DFT results

[r2SCAN+rVV10] a-SiO2, one H2O molecule, at one cell's lowest site, centred 2.75 Å from the nearest atom of the undisturbed glass, closest contact H to O 1.89 Å, at rest (remark: a learned potential made the glass): atoms-in-molecules (AIM) net molecular charge = -0.01 e, length of the molecule's longest bond = 0.970 Å, greatest distance moved by any atom of the glass = 0.14 Å, host strain energy = 0.10 eV
[RPBE] Sb on the Si sublattice at the coincidence-site interface of B20 CoSi(001) and O-terminated α-quartz SiO2(0001), one solute atom per 1.54 nm², matched at 8:7 surface cells, rotated by 0°, SiO2 strained by 2.9% and 1.8% (remark: the same calculation in r2SCAN missed its lab check; an idealized interface, with no sites tried inside the SiO2; the partner has distorted; the host has moments that may be an artifact; the interface was relaxed in a higher electronic state; the conductor would break within itself first; the fracture surfaces are metastable; the bare oxygen-rich face may have a lower form): Rice-Wang change in work of separation per solute atom, solute on the CoSi fracture surface (negative if embrittling) = -1.69 eV
[rev-vdW-DF2//r2SCAN+rVV10] amorphous Al2O3 with 7.2 OH per nm², bis(ethylbenzene)molybdenum adsorbed on a full inhibitor layer of acetic acid (bound by AcOH + OH* → C2H3O2* + H2O; 5.4 per nm²), 1.11 nm² cell (remark: not checked against measurements; one patch of a glass that a learned potential made; the reference layer relaxed to a lower form; the slab has a lower form): molecular adsorption energy (negative if bound) = -0.67 eV
[r2SCAN+rVV10] layered hexagonal phase of Al0.75Sc0.25N with a lanthanum cation fraction of 2.08%, constrained to stay flat, stress-free, one quasi-random Al35Sc12LaN48 cell: average AIM (Bader) charge of Al = 2.51 e, average AIM (Bader) charge of Sc = 1.88 e, average AIM (Bader) charge of La = 1.75 e, average AIM (Bader) charge of N = -2.34 e
[r2SCAN+rVV10 on r2SCAN geometries] single interstitial In atom in a-Si4O5N2, charge +2, Fermi level at mid-gap, mean over cells' lowest sites (remark: not checked against measurements; a learned potential made the glass): solution energy with bulk indium as the reference state = 2.67 eV, solution energy relative to an isolated In atom = 0.02 eV
[r²SCAN] the Σ83 (119)[1-10] symmetric tilt grain boundary in fcc Cu (remark: not checked against measurements; the cut leaves faces that lie above the crystal's plain ones; may depend on the cell's size): work of separation of the interface = 3.16 J/m²
[PBEsol at r2SCAN's lattice] beta-silicon nitride, C at the N position, charge 0, C3h symmetry: average C–Si bond length over 3 bonds to the defect C = 1.804 Å
[r²SCAN] amorphous In-Ga-Zn oxide (In:Ga:Zn = 4:2:3), Zn atom (bonded to 4 O; 3.95 Å from the defect) at an O vacancy holding two H (charge +2; as one H on metal and a hydroxyl; the missing O was bonded to 2 In and 2 Ga; nearest metals Ga at 1.8 Å, Ga at 2.2 Å, In at 2.4 Å, In at 2.5 Å and Zn at 3.5 Å) (remark: not checked against measurements; a learned potential made the glass; without the cell's charged background, about 0.2 eV higher per unit of positive charge; with the core hole its sign may differ): initial-state ΔBE(Zn 1s) vs. the Zn mean in the defect-free film = 0.17 eV, initial-state chemical shift of the Zn 1s XPS binding energy from the same atom's defect-free value = 0.35 eV
[HISS] peroxide-type STH defect (q = +2) in a-InGaZnO (In/Ga/Zn = 5/1/6), on atoms within a few Å of an O site at the top of the valence band, originally bonded to Ga at 1.88 Å, Zn at 2.00 Å, In at 2.15 Å, Zn at 2.17 Å, Fermi level at the conduction band minimum, against the perfect film (remark: a learned potential made the glass; not checked against measurements, and a related check on crystals missed; one site in one model; includes a lasting rearrangement of the glass): defect formation energy, q = +2 = 3.66 eV
[harmonic transition-state theory on r2SCAN+rVV10//rev-vdW-DF2] the reaction AlH(N(CH3)3)* → Al(N(CH3)3)* + H* on Rh(111) (remark: the same calculation in rev-vdW-DF2 missed its lab check on barriers; the slab's lower magnetic state isn't used): common logarithm of the rate constant of the back reaction in s⁻¹ per site, at 300 °C and unit coverages = 12.6
[ωB97M-V/C-PCM//B3LYP-D4] oxidative reaction of H2O2 with the Ge–H bond of Ge(SiH3)2(OH)–H (a molecular model of SiGe) in aqueous medium, 3 further explicit waters, etchant at 1 mol/L, one-step oxidation (remark: this method missed its lab check; the change with temperature is unreliable; B3LYP-D4 and ωB97M-V disagree, so the saddle may be misplaced; probably too high, as this functional overestimates saddles with a long O-O bond; ωB97M-V's barriers for Ge and SiGe are far above those from measured etch rates): log10 of the per-bond transition state theory rate in s⁻¹ at 80 °C in 1 M etchant = -11.6
[scalar-relativistic LDA] Mn–Bi pair (neutral atoms, isolated), lowest electronic state found, relative to the separate atoms (remark: not checked against measurements; lacks spin-orbit coupling, which matters here): E_int at R = 1 Å = 193.9 eV, E_int at R = 1.1 Å = 126.9 eV, E_int at R = 1.2 Å = 82.75 eV, E_int at R = 1.3 Å = 53.75 eV, E_int at R = 1.4 Å = 35.13 eV, E_int at R = 1.5 Å = 22.48 eV
[scalar-relativistic CCSD(T)] Sc–Os pair (neutral atoms, isolated), lowest electronic state found, relative to the separate atoms (remark: not checked against measurements; lacks spin-orbit coupling, which matters here; less sure, as one determinant describes the pair poorly): E_int at R = 2 Å = -3.204 eV
[ωB97M-V//ωB97X-D3(BJ)] gaseous [ZnCl2]2, name: zinc dichloride dimer: IE_v = 11.37 eV
[RPBE//r2SCAN+rVV10] fluorinated bixbyite Y2O3(111) with 3.1 F/nm², reaction Y* + 3 F* + Sn(acac)2(g) → Y vacancy + YF2(acac)(g) + SnF(acac)(g) at a top Y atom (originally bonded to 3 O and 3 F), 1.94 nm² cell (remark: r2SCAN+rVV10 missed its lab check on which materials etch): energy of the overall reaction per atom removed = 4.92 eV
[B3LYP-D4/C-PCM] second intermediate in the aqueous cleavage of the Si-O bond of Si(OH)2F-OSi(OH)3 (a cluster model of SiO2) by NH2OH (by its O), 3 further explicit waters, etchant at 1 mol/L, associative path; at this point: adduct: Si-O bond distance (bond to the leaving group) = 1.881 Å
[HSE] an O vacancy holding one H in amorphous In-Zn oxide (In:Zn = 1:1) (remark: a learned potential made the glass; not checked against measurements): site-to-site standard deviation of the H incorporation energy into the vacancy from H2 gas, per H, q = 0 (empty) and q = +1 (filled), EF at the CBM = 0.32 eV, site-to-site standard deviation of the H incorporation energy into the vacancy from H2 gas, per H, q = +2 (empty) and q = +1 (filled), EF at the CBM = 0.37 eV
[HSE06 at r2SCAN's lattice] c-indium oxide, interstitial N atom, charge 0, C1 symmetry, local vibrational mode: the 3rd highest of 3, in a phonon gap (remark: its lab check passed, but had no case like this): ν_harm = 274 cm⁻¹
[PBEsol on HSE06 geometries] monoclinic zirconia (P2_1/c, monoclinic), Sn at the Zr position, charge +1, spin 1/2, about C1 symmetry, nucleus: O with 2 Zr at 2.07 to 2.10 Å and 1 Sn at 2.11 Å, 2.71 Å from the atom with the most spin: isotropic ¹⁷O HFCC = -3.44 MHz, ¹⁷O anisotropic hfi parameter (A∥ − a)/2 = -11.1 MHz, ¹⁷O CQ = -1.13 MHz, spin density integrated over the atom's Voronoi cell = 0.070 electrons
[HSE] zinc-blende gallium arsenide (F-43m, cubic), Cl at the As position, charge +2 (remark: rough, as a distortion around the defect is nearly unstable): force constant k of the Cl–Ga stretch (4 nearest Ga atoms) = -0.7 eV/Å²
[r2SCAN+rVV10] bare TiN(100), reaction Hf(NEtMe)4 → Hf(NEtMe)3* + NEtMe* (Hf(NEtMe)4 = tetrakis(ethylmethylamido)hafnium), 1.16 nm² cell (remark: this method missed its lab check on barriers; crowded by its periodic images): activation energy from the adsorbed state = 1.49 eV, transition-state energy referenced to the reactants at infinite separation = -1.39 eV
[PBE0-D3(BJ)/SMD//B3LYP-D4] Si–N bond cleavage by aqueous HF2⁻ in the silicon nitride cluster model Si(NH2)2F-NHSiH3, 1 further explicit water, etchant at 1 mol/L, an alternative to the lowest path found, associative path (remark: this method missed its lab check; with so few waters the separated reactants lie too high, so the etchant seems too reactive; ωB97M-V's Si-N barriers are far below those from measured etch rates): Δ‡G at 25 °C (greatest increase from the reactants or any preceding local minimum) = 50.0 kJ/mol
[a collision-limit estimate on CCSD(T)//PBE0-D3(BJ)] gas-phase reaction SeHCl → SeCl + H (remark: not checked against measurements): log10(k∞,max/s⁻¹) at 200 °C = -17.5, log10(k∞,max/s⁻¹) at 300 °C = -11.7, log10(k∞,max/s⁻¹) at 400 °C = -7.6
[GGA-PBEsol] rutile TiO2 with 2 Ti replaced by Sc and 1 oxygen vacancy in a supercell of 8 formula units, lowest arrangement found, (110) film clamped to the lattice of RuO2, space group Imm2, the ideal rutile cell's axes a ≤ b (remark: not checked against measurements; for one orientation of the dopants; undoped rutile TiO2 comes out much too soft; includes local shifts around the defects): site-averaged Ti polar displacement δa = 0.079 Å, mean Ti polar displacement ⟨ub⟩ = 0.079 Å, mean Ti polar displacement ⟨uc⟩ = 0.000 Å, polarization P from ionic displacements and formal charges = 12.9 μC/cm2